Relaxed structures from a DFT study of Ge on In's site at the perfect screw dislocation in InP (F-43m)

They can include metastable forms and reference structures, such as a clean host or a free molecule. Learned potentials proposed many of the starting structures, and made any amorphous part.

The defect in the dipole's cell (GeIn287P288, charge -1), relaxed in r2SCAN:
576
Lattice="22.1075 -20.4519 2.0873 21.4886 20.4519 -2.0897 0 0 16.707" pbc="T T T"
In 31.323 10.644 -1.003
P 14.398 9.723 -0.804
P 28.892 9.862 -0.775
In 14.393 7.17 -0.712
P 26.498 6.401 -0.578
P 21.653 9.802 -0.564
In 16.806 10.59 -0.64
In 24.064 10.669 -0.602
P 16.807 13.142 -0.602
In 26.464 14.108 -0.625
P 19.254 6.372 -0.545
In 21.66 7.247 -0.52
P 24.057 13.228 -0.528
In 19.208 14.021 -0.505
In 19.282 3.822 -0.388
P 19.189 16.572 -0.334
In 21.582 17.458 -0.312
In 42.361 0.408 0.05
In 31.167 0.604 0.043
P 21.489 20.003 0.001
P 39.983 -0.49 0.055
In 6.024 0.499 0.115
In 14.703 -3.075 0.412
P 5.919 3.038 0.421
In 29.126 -2.944 0.504
In 37.391 3.731 0.48
P 12.351 -4.047 0.742
P 34.985 2.822 0.67
In 8.326 3.854 0.678
P 31.627 -7.226 0.828
In 12.288 -6.566 0.828
P 8.331 6.42 0.778
In 32.542 7.198 0.946
P 10.749 9.787 1.005
P 32.543 9.769 1.045
In 10.747 7.224 1.121
P 9.84 -7.247 1.196
In 34.047 -6.43 1.184
P 34.05 -3.875 1.179
In 13.173 10.605 1.244
In 30.146 3.914 1.335
P 30.091 6.457 1.261
In 27.694 10.702 1.347
P 13.231 2.892 1.373
P 15.617 6.338 1.413
P 27.698 13.265 1.429
P 11.153 -0.612 1.522
In 18.026 7.203 1.526
In 25.288 7.269 1.504
P 18.021 9.758 1.465
P 25.284 9.828 1.476
In 20.428 10.632 1.524
In 15.576 14.011 1.466
In 36.443 -3.029 1.626
In 7.344 -2.877 1.573
P 27.735 2.845 1.648
In 15.628 3.781 1.576
P 22.876 6.406 1.577
P 20.419 13.187 1.583
In 22.825 14.059 1.577
P 4.947 -3.785 1.656
P 20.495 2.964 1.733
In 22.891 3.854 1.733
P 22.794 16.612 1.758
Ge 27.706 0.449 1.926
P 25.486 -0.353 2.023
In 13.462 0.385 2
P 18.208 -0.47 2.107
P 36.213 -0.511 2.063
In 20.598 0.422 2.058
In 38.641 0.358 2.124
In 2.375 0.454 2.097
P 7.24 -0.355 2.18
P 20.8 -17.494 2.428
In 23.199 -16.606 2.425
P 23.136 -3.803 2.374
In 18.286 -3.02 2.38
In 25.555 -2.941 2.426
P 15.887 -3.898 2.526
P 38.625 2.905 2.535
In 4.715 3.879 2.526
P 23.177 -14.05 2.572
In 18.323 -13.269 2.619
In 25.583 -13.181 2.644
In 20.739 -9.821 2.615
P 20.743 -7.256 2.555
In 23.152 -6.37 2.557
P 30.449 -3.787 2.615
P 15.913 -14.147 2.73
P 18.331 -10.702 2.675
P 25.584 -10.621 2.665
P 27.993 -7.193 2.699
In 15.893 -6.456 2.669
In 11.04 -3.019 2.702
In 27.992 -9.746 2.802
In 31.353 0.574 2.843
P 9.553 3.127 2.837
In 13.48 -9.874 2.9
P 13.489 -7.314 2.93
In 30.416 -6.339 2.874
In 33.787 3.758 2.882
P 33.782 6.333 2.98
In 9.487 0.591 3.091
In 32.876 -2.955 3.233
In 31.334 10.653 3.173
P 35.278 -7.297 3.296
In 8.63 -6.333 3.33
P 11.984 6.354 3.262
P 31.358 3.083 3.38
In 11.987 3.783 3.385
In 28.92 7.267 3.406
P 14.384 9.765 3.375
P 28.91 9.831 3.404
P 8.667 -3.758 3.525
In 14.394 7.205 3.467
In 16.798 10.613 3.536
In 26.459 14.099 3.545
P 19.244 6.355 3.631
P 26.516 6.38 3.563
P 21.648 9.792 3.61
In 24.059 10.66 3.574
P 16.788 13.167 3.57
P 24.053 13.218 3.644
P 37.669 -3.893 3.708
P 16.854 2.917 3.712
In 26.537 3.817 3.723
In 21.65 7.237 3.657
In 19.194 14.038 3.673
In 40.062 -3.019 3.847
In 3.702 -2.95 3.789
P 28.985 -0.254 3.814
P 24.119 3.001 3.827
In 19.261 3.8 3.793
P 19.164 16.591 3.844
In 21.562 17.47 3.869
P 39.969 -0.474 4.145
P 21.861 -0.442 4.13
In 16.899 0.38 4.13
In 24.245 0.465 4.13
P 14.46 -0.489 4.246
P 3.535 -0.415 4.174
In 42.358 0.412 4.186
P 21.459 20.017 4.177
In 35.014 0.26 4.329
In 5.906 0.458 4.253
In 21.91 -2.989 4.447
P 32.711 -0.765 4.398
P 24.423 -17.451 4.493
In 19.543 -16.665 4.535
P 19.511 -3.873 4.472
In 19.526 -6.429 4.64
P 26.777 -3.765 4.555
In 14.636 -3.035 4.586
In 29.186 -2.844 4.569
P 5.944 3.021 4.598
P 19.544 -14.101 4.692
P 26.804 -14.017 4.738
In 21.951 -13.217 4.665
P 21.957 -10.654 4.705
In 24.367 -9.774 4.739
P 17.122 -7.306 4.74
P 24.371 -7.21 4.663
In 37.375 3.728 4.683
In 17.119 -9.865 4.778
In 26.785 -6.333 4.757
In 14.708 -13.295 4.859
In 29.212 -13.159 4.919
P 14.715 -10.736 4.942
P 29.215 -10.604 4.906
P 12.196 -3.782 4.891
P 34.983 2.828 4.896
In 8.326 3.971 4.898
P 31.646 -7.22 5.009
In 12.232 -6.378 4.996
P 8.318 6.504 4.967
In 31.635 -9.775 5.137
In 32.558 7.191 5.126
P 10.753 9.808 5.183
P 32.55 9.765 5.217
In 10.755 7.247 5.296
P 9.835 -7.226 5.376
In 34.085 -6.455 5.384
P 34.094 -3.945 5.381
In 13.171 10.625 5.447
P 30.141 6.382 5.452
In 27.686 10.693 5.506
P 13.212 2.829 5.583
In 30.181 3.8 5.578
P 15.609 6.315 5.581
P 18.019 9.754 5.631
P 25.284 9.804 5.64
P 27.68 13.25 5.602
In 7.365 -2.921 5.723
P 22.878 6.398 5.745
In 18.018 7.196 5.698
In 25.297 7.239 5.661
In 20.427 10.633 5.695
P 20.423 13.19 5.749
In 15.578 14.008 5.663
In 22.83 14.067 5.747
P 4.953 -3.799 5.824
In 36.452 -3.044 5.816
P 27.748 3.026 5.824
In 15.613 3.751 5.759
P 20.503 2.96 5.899
In 22.903 3.847 5.903
P 22.806 16.623 5.921
In 9.461 0.555 6.044
In 27.867 0.486 6.055
P 18.218 -0.482 6.19
P 25.456 -0.4 6.224
In 20.608 0.413 6.172
P 36.445 -0.526 6.289
P 7.123 -0.414 6.305
In 38.789 0.364 6.288
In 2.361 0.456 6.304
In 13.353 0.347 6.431
In 18.275 -3.027 6.533
P 20.793 -17.492 6.592
In 23.191 -16.608 6.591
P 23.129 -3.828 6.56
In 25.536 -2.942 6.608
P 23.183 -14.049 6.742
P 20.737 -7.264 6.738
In 23.146 -6.386 6.738
P 15.878 -3.911 6.654
P 38.664 2.909 6.71
In 4.71 3.881 6.674
In 18.317 -13.27 6.801
In 25.589 -13.168 6.818
P 25.593 -10.609 6.837
In 20.736 -9.826 6.796
In 15.892 -6.468 6.825
P 30.451 -3.713 6.783
P 15.912 -14.148 6.925
P 18.328 -10.704 6.859
P 28.013 -7.177 6.87
In 13.481 -9.874 7.035
In 28.007 -9.739 6.969
P 13.48 -7.312 7.024
In 30.428 -6.276 7.025
P 9.543 2.992 6.966
In 11.042 -3.129 7.132
In 33.737 3.708 7.095
P 33.77 6.307 7.169
P 33.04 -0.397 7.298
In 31.326 10.639 7.344
In 32.885 -2.898 7.374
P 11.97 6.348 7.433
P 35.272 -7.276 7.529
In 8.608 -6.357 7.516
In 11.94 3.783 7.536
In 28.912 7.283 7.535
P 14.399 9.727 7.539
P 11.151 -0.612 7.613
In 14.393 7.174 7.637
P 28.901 9.84 7.563
P 8.615 -3.796 7.735
P 31.337 2.946 7.674
In 16.807 10.594 7.712
In 24.067 10.664 7.737
P 16.808 13.146 7.746
In 26.463 14.11 7.719
P 19.257 6.37 7.801
P 26.505 6.415 7.753
In 21.664 7.245 7.826
P 21.655 9.801 7.781
P 24.057 13.225 7.815
In 19.208 14.025 7.848
P 37.664 -3.899 7.916
P 16.888 2.928 7.887
In 26.532 3.858 7.919
In 40.054 -3.018 8.045
In 3.716 -2.933 7.954
P 24.119 2.998 8.002
In 19.283 3.818 7.959
P 19.189 16.577 8.015
In 21.583 17.462 8.04
P 3.619 -0.395 8.347
P 21.786 -0.438 8.307
P 28.952 -0.392 8.258
In 17.108 0.4 8.288
In 24.184 0.45 8.264
P 21.489 20.008 8.343
P 14.775 -0.535 8.39
P 39.975 -0.474 8.379
In 42.356 0.413 8.388
In 35.118 0.298 8.458
In 6.019 0.501 8.464
P 19.483 -3.868 8.643
In 21.886 -2.986 8.613
P 24.416 -17.445 8.665
In 19.565 -16.65 8.711
P 26.762 -3.797 8.737
In 21.962 -13.216 8.837
P 24.368 -7.225 8.841
In 19.51 -6.426 8.814
In 14.701 -3.076 8.761
In 29.177 -2.901 8.801
In 31.3 0.509 8.782
P 5.917 3.041 8.771
In 37.416 3.76 8.843
P 19.558 -14.091 8.866
P 26.808 -14.011 8.912
P 21.963 -10.657 8.88
In 24.371 -9.782 8.916
P 17.101 -7.296 8.918
In 26.78 -6.349 8.929
In 14.686 -13.28 9.038
In 17.103 -9.859 8.955
In 8.325 3.856 9.029
In 29.209 -13.132 9.126
P 14.689 -10.706 9.118
P 29.219 -10.577 9.093
P 12.35 -4.047 9.092
P 35.037 2.86 9.082
P 8.33 6.423 9.128
P 31.638 -7.18 9.179
In 12.287 -6.567 9.178
In 31.643 -9.748 9.312
In 32.563 7.224 9.29
P 10.748 9.795 9.353
P 32.555 9.792 9.397
P 9.84 -7.251 9.546
In 10.746 7.229 9.472
In 34.042 -6.333 9.566
P 34.007 -3.759 9.624
P 30.116 6.515 9.625
In 13.177 10.595 9.588
P 13.233 2.889 9.725
In 30.145 3.979 9.698
In 27.696 10.707 9.677
P 15.623 6.331 9.758
In 25.288 7.278 9.839
P 18.027 9.753 9.813
P 25.285 9.836 9.819
P 27.699 13.27 9.772
In 15.589 13.991 9.827
In 7.343 -2.877 9.923
P 11.157 -0.613 9.876
In 15.632 3.775 9.924
P 22.879 6.404 9.921
In 18.032 7.198 9.875
In 20.434 10.629 9.873
P 20.425 13.184 9.931
In 22.831 14.055 9.926
P 4.945 -3.783 10.002
In 36.437 -3.045 10.009
P 27.756 3.021 10.002
P 20.496 2.963 10.078
In 22.895 3.849 10.069
P 22.798 16.61 10.106
In 27.714 0.453 10.312
P 18.199 -0.471 10.449
P 25.336 -0.418 10.399
In 13.469 0.382 10.351
In 20.588 0.418 10.387
In 2.376 0.456 10.446
P 36.375 -0.514 10.504
P 7.237 -0.355 10.528
In 38.76 0.389 10.503
P 23.104 -3.839 10.725
In 18.283 -3.02 10.726
P 20.805 -17.488 10.771
In 23.202 -16.601 10.773
In 25.507 -2.954 10.77
P 23.183 -14.044 10.921
P 20.731 -7.267 10.906
In 23.138 -6.392 10.906
P 15.885 -3.896 10.875
P 38.671 2.931 10.89
In 4.716 3.879 10.877
In 18.334 -13.258 10.972
In 25.589 -13.173 10.995
P 18.333 -10.696 11.028
P 25.594 -10.611 11.017
In 20.739 -9.825 10.966
In 15.895 -6.452 11.019
P 30.457 -3.723 11.018
P 15.929 -14.124 11.088
P 28.011 -7.169 11.055
In 11.041 -3.019 11.054
In 13.489 -9.86 11.249
In 28.002 -9.728 11.153
In 30.432 -6.296 11.226
P 9.552 3.125 11.188
In 33.803 3.799 11.225
P 13.492 -7.303 11.281
P 33.785 6.367 11.34
In 9.485 0.589 11.441
In 31.336 10.673 11.52
P 35.291 -7.308 11.632
In 31.21 0.656 11.614
P 11.985 6.348 11.61
In 8.631 -6.329 11.678
In 11.988 3.778 11.735
In 28.897 7.326 11.737
P 14.394 9.744 11.714
In 32.854 -2.974 11.792
P 31.353 3.196 11.792
In 14.4 7.188 11.814
P 28.904 9.88 11.752
P 8.668 -3.754 11.874
P 26.496 6.443 11.929
In 16.806 10.595 11.888
In 24.064 10.658 11.926
P 16.804 13.149 11.925
In 26.462 14.098 11.893
P 19.248 6.352 11.983
In 21.655 7.235 12.003
P 21.652 9.791 11.961
P 24.057 13.217 11.996
In 19.208 14.026 12.027
P 37.695 -3.913 12.068
In 3.705 -2.95 12.139
P 16.856 2.916 12.065
In 19.265 3.796 12.141
In 26.51 3.887 12.051
In 40.084 -3.024 12.207
P 24.109 3.008 12.174
P 19.183 16.579 12.199
In 21.578 17.465 12.223
P 40.029 -0.478 12.529
P 3.534 -0.415 12.525
P 21.788 -0.448 12.492
P 28.973 -0.34 12.467
In 16.907 0.381 12.483
In 24.155 0.462 12.452
P 14.466 -0.487 12.6
In 42.407 0.414 12.554
In 5.906 0.456 12.605
P 21.478 20.01 12.55
In 35.259 0.381 12.656
P 24.424 -17.449 12.843
P 19.494 -3.877 12.824
In 21.89 -2.994 12.79
In 19.582 -16.647 12.89
P 26.739 -3.784 12.906
In 14.64 -3.033 12.939
P 19.559 -14.088 13.045
In 21.964 -13.212 13.018
P 24.361 -7.221 13.015
In 19.52 -6.431 12.991
In 29.139 -2.867 12.983
P 32.925 -0.598 13.05
P 5.942 3.019 12.951
In 37.435 3.773 13.027
P 26.804 -14.017 13.09
P 21.959 -10.652 13.058
In 17.123 -9.859 13.13
In 24.368 -9.78 13.092
P 17.118 -7.302 13.093
In 26.77 -6.341 13.107
In 14.716 -13.277 13.209
P 12.199 -3.775 13.244
P 35.035 2.898 13.238
In 29.211 -13.162 13.271
P 14.718 -10.721 13.296
P 29.212 -10.606 13.258
In 12.236 -6.37 13.348
In 8.324 3.965 13.25
P 8.315 6.497 13.319
P 31.632 -7.223 13.368
In 31.631 -9.785 13.489
In 32.546 7.228 13.467
P 10.753 9.791 13.531
In 10.754 7.232 13.646
P 32.549 9.794 13.571
P 9.837 -7.209 13.728
In 34.088 -6.544 13.725
P 34.14 -4.026 13.766
P 30.106 6.492 13.806
In 13.183 10.577 13.791
P 13.213 2.828 13.937
In 30.101 3.944 13.888
P 15.61 6.312 13.937
In 27.681 10.708 13.865
In 25.287 7.256 14.036
P 18.023 9.748 13.989
P 25.28 9.819 14.008
In 20.431 10.626 14.05
P 27.679 13.262 13.96
In 15.589 13.985 14.013
In 7.367 -2.921 14.076
In 15.615 3.748 14.114
P 22.872 6.407 14.104
In 18.021 7.19 14.052
P 20.43 13.183 14.107
In 22.836 14.061 14.103
P 4.956 -3.799 14.175
In 36.493 -3.08 14.171
P 27.706 3.057 14.161
In 22.893 3.857 14.242
P 20.498 2.962 14.258
P 22.813 16.617 14.279
In 9.461 0.554 14.395
In 20.593 0.416 14.548
In 27.713 0.52 14.478
P 18.208 -0.48 14.559
P 36.534 -0.55 14.621
P 25.347 -0.407 14.562
P 7.123 -0.413 14.657
In 38.872 0.383 14.666
In 2.376 0.453 14.666
In 13.358 0.346 14.786
In 23.206 -16.606 14.949
P 23.1 -3.835 14.909
In 18.274 -3.025 14.891
In 25.499 -2.946 14.946
P 20.812 -17.49 14.951
P 15.877 -3.908 15.011
In 4.712 3.875 15.031
P 23.186 -14.049 15.099
In 20.739 -9.823 15.148
P 20.73 -7.264 15.091
In 23.137 -6.391 15.086
P 38.681 2.917 15.063
In 18.336 -13.253 15.153
In 25.591 -13.175 15.175
P 18.332 -10.692 15.214
P 25.585 -10.618 15.194
P 27.988 -7.202 15.224
In 15.895 -6.464 15.181
P 30.384 -3.762 15.178
P 15.929 -14.116 15.277
In 27.999 -9.76 15.326
P 32.903 -0.608 15.313
P 9.542 2.99 15.32
In 13.484 -9.862 15.388
P 13.481 -7.303 15.379
In 30.399 -6.333 15.402
In 33.74 3.768 15.405
In 11.045 -3.128 15.487
P 33.76 6.341 15.51
In 32.837 -3.135 15.732
P 11.969 6.345 15.786
P 35.294 -7.331 15.861
In 8.609 -6.352 15.872
P 31.304 3.037 15.909
In 11.94 3.78 15.889
In 28.885 7.315 15.91
P 11.154 -0.611 15.966
P 8.617 -3.792 16.091
P 16.887 2.931 16.248
P 37.687 -3.919 16.268
In 3.722 -2.939 16.311
In 26.507 3.836 16.263
In 40.074 -3.028 16.394
P 24.095 3.013 16.359
In 35.103 0.31 16.593
In 24.178 0.474 16.621
P 3.626 -0.4 16.71
P 21.792 -0.434 16.688
P 28.758 -0.39 16.703
In 17.105 0.404 16.657
P 14.774 -0.534 16.752
P 24.419 -17.449 17.026
P 19.484 -3.865 17.003
In 21.886 -2.983 16.971
In 19.586 -16.645 17.069
P 26.723 -3.816 17.071
P 19.56 -14.089 17.221
In 21.964 -13.216 17.194
P 21.957 -10.657 17.235
P 24.353 -7.23 17.193
In 19.512 -6.423 17.172
P 26.804 -14.019 17.27
In 17.106 -9.856 17.312
In 24.364 -9.787 17.273
P 17.103 -7.293 17.274
In 26.763 -6.37 17.286
In 14.691 -13.269 17.391
P 29.211 -10.595 17.449
In 29.206 -13.147 17.482
P 14.688 -10.7 17.472
In 31.639 -9.787 17.667
